Simulation summary

1. monoclinic ZrO<sub>2</sub>, Al–C defect pair (Al<sub>Zr</sub>–C<sub>O</sub>), charge 0, spin 1/2, on the O site with 3 Zr at a mean 2.09 Å, about C1 symmetry, nucleus: O with 3 Zr at 2.03 to 2.17 Å, 2.98 Å from the atom with the most spin: r2SCAN on HSE06 geometries (remark: this charge is never the stable one) e²qQ/h for ¹⁷O 0.49 MHz, Voronoi spin population of the atom 0.021 electrons